In2Al3As3P2 [Imm2]; PET-MAD-S 1.6 (machine-learned potential); elastic-constant Debye temperature TD: 342.0 K